## TeOBr⁻ formation by electron attachment to gas-phase TeO2Br with loss of a neutral oxygen atom
r²SCAN-D4//ωB97X-D3(BJ) results
remark: not checked against measurements; a ground state's spin is unsure
thermochemical threshold Eth(0 K): 0.56 eV

## hydroxylated anatase TiO2(001) (4.7 terminal OH per nm²) with adsorbed Cl2, molecularly adsorbed at 0.78 per nm²
r²SCAN+rVV10 results
remark: not checked against measurements; the real surface's reconstruction is left out
E_slab+ads − E_slab − E_ads,free: -0.35 eV

## planar-constrained hexagonal h-Al0.75Sc0.25N with 16.7% of the cations replaced by Y, Al28Sc12Y8N48 SQS supercell, one configuration, coherent with wurtzite (0001) at +3% biaxial strain
r²SCAN+rVV10 results
volume per cation: 23.26 Å³
unit-cell c/a ratio: 1.306
mean biaxial stress (tension positive): -6.0 GPa

## tetragonal (P42/nmc) ZrO2 with La on 12.5% of the cation sites and compensating vacancies on 3.12% of the O sites, clamped to the polar phase's (111) plane at +2% biaxial strain, in its own lowest orientation, one quasi-random Zr28La4O62 cell
r²SCAN results
remark: not checked against measurements; the tetragonal cell is distorted, and is tetragonal only on average
⟨ε∞⟩: 4.88

## bare Mo(110), reaction ZnEt2 → ZnC2H5* + C2H5* (ZnEt2 = diethylzinc), 1.12 nm² cell, gas at 10 Pa
transition-state theory on optB88-vdW//r²SCAN+rVV10 results
remark: r2SCAN+rVV10 missed its lab check on sticking probabilities; from a constrained structure, not a true saddle; with estimated vibrations
log10(k/s⁻¹) from the adsorbed state at 250 °C: -5.3

## gaseous Fe(OH), name: hydroxoiron
ωB97M-V//ωB97X-D3(BJ) results
Fe 4s contribution to the orbital occupied by the extra electron at the optimized anion geometry: 76 %
Fe 3d contribution to the orbital occupied by the extra electron at the optimized anion geometry: 14 %
portion of the geometry-optimised anion's extra-electron orbital falling outside the shells occupied in the free atoms: 8 %
rms radius of the added electron's orbital at the anion equilibrium geometry: 2.1 Å

## gaseous Fe(OH)(Me-amd), name: (N,N'-dimethylacetamidinato)(hydroxo)iron
ωB97M-V without VV10//ωB97X-D3(BJ) results
electric dipole moment: 3.87 D

## interstitially incorporated Li in amorphous ZrSiO4, q = +1 e, Fermi level in mid-gap, arithmetic mean over the global-minimum sites of the cells
r²SCAN+rVV10 on r²SCAN geometries results
remark: not checked against measurements; a learned potential made the glass
dissolution energy relative to bulk Li: -3.07 eV
solution energy referenced to the isolated Li atom: -4.69 eV

## 6-fold site of α-AlF3(01-12), ligand transfer F* + SiCl3(CH3) → Cl* + SiFCl2(CH3), which hands Cl to a top Al atom (originally bonded to 6 F), 1.92 nm^2 surface supercell
ωB97M-V//r²SCAN+rVV10 results
remark: not checked against measurements
energy of adsorption before the reaction step (negative if bound): -0.84 eV
ΔEr from isolated reactants to desorbed products: -0.19 eV
energy change from the separated reactants to the products as adsorbed, desorption not included: -1.47 eV
product desorption energy: 1.28 eV

## CaTiO3 with the perovskite structure, (001) film clamped to the lattice of SrMoO3, space group Pmn21
GGA-PBEsol results
remark: not checked against measurements
total-energy difference (strained minus stress-free cell): 119.5 meV per formula unit
avg. in-plane stress (tensile +, compressive −): 7.6 GPa
misfit strain um (biaxial, um > 0 for tension): 3.87 %

## wurtzite AlN in P63mc, vacancy of N next to interstitial H, in its lowest form at each charge
HSE results
remark: not checked against measurements
lowest principal value of the force dipole tensor at defect charge q = 0 (positive when it dilates the crystal): 0.9 eV
intermediate eigenvalue of the elastic dipole tensor in charge state 0 (positive for lattice expansion): 2.3 eV
largest principal value of the elastic dipole tensor in charge state 0 (positive for lattice expansion): 3.0 eV

## bare C54-TiSi2(001), surface Ti atom (bonded to H and 8 Si; level with the adsorbate-free surface's top heavy atom) beside reacted GeH4 (split into GeH3 (on Si and Ti) and H (on Si and Ti)), coverage 0.64 per nm²
r²SCAN on r²SCAN+rVV10 geometries results
remark: the thin slab distorts; the surface is metastable, as it has a lower form; other products may be lower
Bader effective charge of titanium in the ground state: 1.24 e
final-state Bader charge of Ti, including the core-hole charge: 0.84 e